r2SCAN+rVV10 gives AuYSe₂ in Pmn2₁ a ΔH_f of -1.3 eV/atom.